Simulation summary

Q: What does ωB97M-V//r²SCAN+rVV10 give for the reaction O-H* + SiH(NMe2)3 → O-SiH(NMe2)2* + HNMe2 (first ligand exchange) on a-SiO2 with 4.1 OH/nm² (1.45 nm² cell) (remark: r2SCAN+rVV10 missed its lab check on barriers; a higher saddle may lie on the way; a lower path may exist; one patch of a glass that a learned potential made; the saddle covers only a later part of the step)?
A: The energy barrier measured from the adsorbed state is 0.56 eV, the transition-state energy relative to the separated reactants is -0.68 eV, the reverse barrier from the adsorbed products is 0.61 eV and the energetic span of the reaction path, desorption included (largest rise from any state to a later one) is 0.56 eV.

Q: What does HSE06-D3(BJ)//r²SCAN+rVV10 with a ωB97M-V cluster correction give for the reaction SiH4(g) → SiH3* + H* (dissociative adsorption) at the two atoms of one dimer (bare Si and bare Si) on otherwise H-covered Si(001)-2×1 (2.36 nm² cell) (remark: r2SCAN+rVV10 missed its lab check on barriers)?
A: The energy barrier measured from the adsorbed state is 0.33 eV, the transition-state energy relative to the separated reactants is -0.03 eV, the barrier for the reverse reaction is 2.35 eV and the maximum uphill energy along the reaction pathway, from any state to any later one is 0.33 eV.